transition-state theory on r2SCAN+rVV10 gives the reaction Mo(CO)6 → Mo(CO)5* + CO at a full inhibitor layer of HCOOH (bound by HCOOH + OH* → CHO2* + H2O; 4.1 per nm²), less one molecule per cell, on amorphous SiO<sub>2</sub> with 4.1×10¹⁴ OH/cm² (A = 1.45 nm², P = 10 Pa) (remark: not checked against measurements; one patch of a glass that a learned potential made; the slab has a lower form; with estimated vibrations) a base-10 logarithm of the per-site net rate in s⁻¹ at 150 °C, assuming no competing reactions of -12.1, a base-10 logarithm of the per-site net rate in s⁻¹ at 250 °C, assuming no competing reactions of -9.7 and a base-10 logarithm of the per-site net rate in s⁻¹ at 350 °C, assuming no competing reactions of -8.0.